With r²SCAN, we obtain for SnMg₄O₅ [R-3m] an electron effective mass m* of 0.68 mₑ.

Calculations on GeCdZn₄O₆ [R3] with LDA yield a crystallographic density Dx of 6.128 g/cm^3, an average nearest-neighbour interatomic distance of 1.936 Å, an a-axis lattice constant of 5.559 Å, a unit cell dimension c of 16.48 Å and a mean bond length between the Ge site and its 4 nearest neighbours of 2.127 Å.

With PBE+D3(BJ), we obtain for InB₅N₆ [R32] an atomic volume of 10.1 Å3/atom.

With r²SCAN, we obtain for Fe₅Sc [P6/mmm] (under 6 GPa pressure) (remark: doubtful) an atomic volume of 13.4 Å3/atom.